First-principles data

## rock-salt scandium monoselenide [Fm-3m]
r²SCAN results
elongation of the equilibrium shape: 1
flatness of the equilibrium shape: 1
share of the equilibrium shape on its main form of face: 100 %
mean surface energy of the equilibrium shape: 0.443 J/m²
formation energy of a 5 nm particle: -1.718 eV per atom

## LiMnI4 [P2/m]
r2SCAN+rVV10 results
elongation of the equilibrium shape: 1.51
flatness of the equilibrium shape: 1.4
share of the equilibrium shape on its main form of face: 35 %
mean surface energy of the equilibrium shape: 0.17 J/m²
formation energy of a 5 nm particle: -0.775 eV per atom
sphericity of the equilibrium shape: 0.85

## Ta2Al4C5 [R-3m]
r²SCAN results
elongation of the equilibrium shape: 1
flatness of the equilibrium shape: 1.433
share of the equilibrium shape on its main form of face: 62 %
mean surface energy of the equilibrium shape: 1.46 J/m²
formation energy of a 5 nm particle: -0.198 eV per atom
sphericity of the equilibrium shape: 0.83

## LiAuGa [P63/mmc]
r²SCAN results
elongation of the equilibrium shape: 1
flatness of the equilibrium shape: 1.499
share of the equilibrium shape on its main form of face: 43 %
mean surface energy of the equilibrium shape: 0.82 J/m²
formation energy of a 5 nm particle: -0.392 eV per atom
sphericity of the equilibrium shape: 0.95

## FeBe12 [I4/mmm]
r²SCAN results
elongation of the equilibrium shape: 1.02
flatness of the equilibrium shape: 1
share of the equilibrium shape on its main form of face: 23 %
mean surface energy of the equilibrium shape: 2.105 J/m²
formation energy of a 5 nm particle: 0.125 eV per atom
sphericity of the equilibrium shape: 0.96

## HoFe4P2 [P42/mnm]
r²SCAN results
elongation of the equilibrium shape: 1
flatness of the equilibrium shape: 1.06
mean surface energy of the equilibrium shape: 1.70 J/m²
formation energy of a 5 nm particle: -0.473 eV per atom
sphericity of the equilibrium shape: 0.95
share of the equilibrium shape on {001}: 4.5 %

## Hg2GeSiP4 [I-4]
r2SCAN+rVV10 results
elongation of the equilibrium shape: 1.04
flatness of the equilibrium shape: 1
share of the equilibrium shape on its main form of face: 19 %
mean surface energy of the equilibrium shape: 0.86 J/m²
formation energy of a 5 nm particle: 0.080 eV per atom
sphericity of the equilibrium shape: 0.97

## Sc3Zr2 [C2/m]
r²SCAN results
elongation of the equilibrium shape: 1.02
flatness of the equilibrium shape: 1.04
share of the equilibrium shape on its main form of face: 14.9 %
mean surface energy of the equilibrium shape: 1.44 J/m²
formation energy of a 5 nm particle: 0.301 eV per atom
sphericity of the equilibrium shape: 0.95

## Sc4Ge3 [I-43d]
r²SCAN results
elongation of the equilibrium shape: 1
flatness of the equilibrium shape: 1
mean surface energy of the equilibrium shape: 1.46 J/m²
formation energy of a 5 nm particle: -0.705 eV per atom
sphericity of the equilibrium shape: 0.98
share of the equilibrium shape on {100}: 18.6 %

## ordered Hg0.8Zn0.2Te0.2S0.8 [I-4m2]
r2SCAN+rVV10 results
elongation of the equilibrium shape: 1
flatness of the equilibrium shape: 1.35
share of the equilibrium shape on its main form of face: 36 %
mean surface energy of the equilibrium shape: 0.335 J/m²
formation energy of a 5 nm particle: -0.235 eV per atom
sphericity of the equilibrium shape: 0.89

## ordered Hf0.5Zr0.5O2 [P21/c]
r²SCAN results
elongation of the equilibrium shape: 1.2
flatness of the equilibrium shape: 1
share of the equilibrium shape on its main form of face: 33 %
mean surface energy of the equilibrium shape: 1.44 J/m²
formation energy of a 5 nm particle: -3.573 eV per atom
sphericity of the equilibrium shape: 0.93

## Ruddlesden-Popper Ba2PbO4 [I4/mmm]
r²SCAN results
elongation of the equilibrium shape: 1
flatness of the equilibrium shape: 1.1
share of the equilibrium shape on its main form of face: 34 %
mean surface energy of the equilibrium shape: 0.74 J/m²
formation energy of a 5 nm particle: -2.106 eV per atom
sphericity of the equilibrium shape: 0.90

## Zr3GeO8 [I-42m]
r²SCAN results
elongation of the equilibrium shape: 1
flatness of the equilibrium shape: 1.12
share of the equilibrium shape on its main form of face: 36 %
mean surface energy of the equilibrium shape: 1.54 J/m²
formation energy of a 5 nm particle: -3.137 eV per atom
sphericity of the equilibrium shape: 0.96

## CuGe2As3 [Cc]
r2SCAN+rVV10 results
elongation of the equilibrium shape: 1.01
flatness of the equilibrium shape: 1.04
mean surface energy of the equilibrium shape: 0.877 J/m²
formation energy of a 5 nm particle: 0.092 eV per atom
sphericity of the equilibrium shape: 0.96

## titanium aluminum carbide 312 [P63/mmc]
r²SCAN results
elongation of the equilibrium shape: 1.06
flatness of the equilibrium shape: 1
share of the equilibrium shape on its main form of face: 41 %
mean surface energy of the equilibrium shape: 2.256 J/m²
formation energy of a 5 nm particle: -0.648 eV per atom
sphericity of the equilibrium shape: 0.91

## Zr5O2 [C2/c]
r2SCAN+rVV10 results
elongation of the equilibrium shape: 1.05
flatness of the equilibrium shape: 1.024
share of the equilibrium shape on its main form of face: 22 %
mean surface energy of the equilibrium shape: 2.06 J/m²
formation energy of a 5 nm particle: -1.479 eV per atom
sphericity of the equilibrium shape: 0.95

## Zn5Al4 [I4/mmm]
r²SCAN results
elongation of the equilibrium shape: 1
flatness of the equilibrium shape: 1.01
mean surface energy of the equilibrium shape: 0.743 J/m²
formation energy of a 5 nm particle: 0.133 eV per atom
sphericity of the equilibrium shape: 0.91

## Y4AlN3 [P63/mmc]
r²SCAN results
elongation of the equilibrium shape: 1.09
flatness of the equilibrium shape: 1
mean surface energy of the equilibrium shape: 1.48 J/m²
formation energy of a 5 nm particle: -1.311 eV per atom
sphericity of the equilibrium shape: 0.95

## Li3Ga14 [R3m]
r2SCAN+rVV10 results
remark: with most of the surface rearranged
elongation of the equilibrium shape: 1
flatness of the equilibrium shape: 1
share of the equilibrium shape on its main form of face: 19 %
mean surface energy of the equilibrium shape: 0.97 J/m²
formation energy of a 5 nm particle: -0.013 eV per atom
sphericity of the equilibrium shape: 0.98

## HfNb2Mo [Immm]
r²SCAN results
elongation of the equilibrium shape: 1.02
flatness of the equilibrium shape: 1.01
mean surface energy of the equilibrium shape: 2.31 J/m²
formation energy of a 5 nm particle: 0.277 eV per atom
sphericity of the equilibrium shape: 0.95

## Y5In3 [P63/mcm]
r2SCAN+rVV10 results
elongation of the equilibrium shape: 1
flatness of the equilibrium shape: 1.16
share of the equilibrium shape on its main form of face: 25 %
mean surface energy of the equilibrium shape: 1.214 J/m²
formation energy of a 5 nm particle: -0.267 eV per atom
sphericity of the equilibrium shape: 0.97

## ordered HgSe0.5S0.5 [P-4m2]
r2SCAN+rVV10 results
elongation of the equilibrium shape: 1
flatness of the equilibrium shape: 1.02
share of the equilibrium shape on its main form of face: 43 %
mean surface energy of the equilibrium shape: 0.291 J/m²
formation energy of a 5 nm particle: -0.145 eV per atom
sphericity of the equilibrium shape: 0.92

## HfPtAl [P-62c]
r²SCAN results
elongation of the equilibrium shape: 1
flatness of the equilibrium shape: 1.124
share of the equilibrium shape on its main form of face: 44 %
mean surface energy of the equilibrium shape: 1.98 J/m²
formation energy of a 5 nm particle: -0.851 eV per atom
sphericity of the equilibrium shape: 0.96

## YAl3Ge3 [R-3]
r2SCAN+rVV10 results
elongation of the equilibrium shape: 1.13
flatness of the equilibrium shape: 1
share of the equilibrium shape on its main form of face: 66 %
mean surface energy of the equilibrium shape: 0.912 J/m²
formation energy of a 5 nm particle: -0.182 eV per atom
sphericity of the equilibrium shape: 0.89

## La2Mn3FeSi4 [P-4m2]
r²SCAN results
elongation of the equilibrium shape: 1

## Sr3Al2As4 [C2/c]
r2SCAN+rVV10 results
elongation of the equilibrium shape: 1.05
flatness of the equilibrium shape: 1.13
share of the equilibrium shape on its main form of face: 21 %
mean surface energy of the equilibrium shape: 0.77 J/m²
formation energy of a 5 nm particle: -1.002 eV per atom
sphericity of the equilibrium shape: 0.92

## Sc3SnO [P4/mbm]
r²SCAN results
elongation of the equilibrium shape: 1
flatness of the equilibrium shape: 1.03
share of the equilibrium shape on its main form of face: 48 %
mean surface energy of the equilibrium shape: 1.14 J/m²
formation energy of a 5 nm particle: -1.470 eV per atom
sphericity of the equilibrium shape: 0.95

## La4SiO2 [Cmcm]
r²SCAN results
elongation of the equilibrium shape: 1.07
flatness of the equilibrium shape: 1.273
share of the equilibrium shape on its main form of face: 22 %
mean surface energy of the equilibrium shape: 0.76 J/m²
formation energy of a 5 nm particle: -1.815 eV per atom
sphericity of the equilibrium shape: 0.94

## Zr5N2 [C2/c]
r²SCAN results
elongation of the equilibrium shape: 1.11
flatness of the equilibrium shape: 1.02
share of the equilibrium shape on its main form of face: 25 %
mean surface energy of the equilibrium shape: 1.94 J/m²
formation energy of a 5 nm particle: -0.900 eV per atom
sphericity of the equilibrium shape: 0.95

## HfZrN2 [R-3m]
r2SCAN+rVV10 results
elongation of the equilibrium shape: 1.01
flatness of the equilibrium shape: 1
share of the equilibrium shape on its main form of face: 92 %
mean surface energy of the equilibrium shape: 1.97 J/m²
formation energy of a 5 nm particle: -1.797 eV per atom
sphericity of the equilibrium shape: 0.83

## TiAl3-type VPd3
r²SCAN results
elongation of the equilibrium shape: 1
flatness of the equilibrium shape: 1.01
mean surface energy of the equilibrium shape: 1.78 J/m²
formation energy of a 5 nm particle: -0.072 eV per atom
sphericity of the equilibrium shape: 0.94

## Sc2InTe [P63/mmc]
r2SCAN+rVV10 results
remark: with most of the surface rearranged
elongation of the equilibrium shape: 1.46
flatness of the equilibrium shape: 1
mean surface energy of the equilibrium shape: 0.83 J/m²
formation energy of a 5 nm particle: -0.647 eV per atom
sphericity of the equilibrium shape: 0.93
share of the equilibrium shape on {0001}: 1.2 %